DFT results

- amorphous InGaZnO4, Zn atom (bonded to 5 O; 2.76 Å from the defect) at interstitial H (charge -1; as a hydroxyl; nearest metals Zn at 2.6 Å, Ga at 2.7 Å, In at 2.7 Å, Zn at 2.8 Å and Ga at 2.8 Å): LAK on r²SCAN geometries (remark: such values missed their lab check; a learned potential made the glass; metals trap two of the electrons, and in HSE06 such forms are almost never as stable as charge +1; the sign means little, as η is near 1) ⁶⁷Zn quadrupolar coupling constant C_Q -14.8 MHz
- dehydrated amorphous SiO<sub>2</sub> with strained, exposed Si sites and 1.4 free OH/nm², C atom (in C6H18MoN3; bonded to 3 H and N; one of 6 alike) of reacted Mo(NMe2)4 (split into C6H18MoN3 (on O) and C2H6N (on Si)), adsorption density 0.69 nm⁻²: HSE06 ΔSCF on r²SCAN+rVV10 geometries (remark: its lab check passed, but had no case like this; one small patch, and a learned potential made the glass; the surface is metastable, as it has a lower form; other products may be lower) C 1s core-level binding energy (CLBE, from the surface's pre-adsorption vacuum level, aligned to one measured peak) 290.54 eV